Calculated properties

- amorphous SiO2 with 4.1 OH per nm², MoO2Cl2 adsorbed on a full inhibitor layer of butanoic acid (bound by nPrCOOH + OH* → C4H7O2* + H2O; 3.4 per nm²), 1.45 nm² cell: optB88-vdW//r2SCAN+rVV10 (remark: not checked against measurements; one patch of a glass that a learned potential made; the slab has a lower form) molecular E_ads, negative for exothermic adsorption -0.90 eV
- a-HfO₂ (6.7 OH/nm²), HfI4 adsorbed on a full inhibitor layer of bis(dimethylamino)dimethylsilane (bound by SiMe2(NMe2)2 + H* → SiC4H12N* + C2H7N; 1.7 per nm²), A = 1.19 nm² per cell: optB88-vdW//r2SCAN+rVV10 (remark: not checked against measurements; one patch of a glass that a learned potential made) molecular E_ads, negative for exothermic adsorption -0.78 eV